With vdW-DF-cx, we obtain for Mo₃S₈W (space group Imm2, #44) ((010) plane strained biaxially by +1.6%, remaining dimensions unchanged) a hole mass (harmonic mean over directions) of 0.642 m_e.
With optB88-vdW, we obtain for AsBrHg₂ (space group P3m1, #156) a bulk modulus of 27 GPa.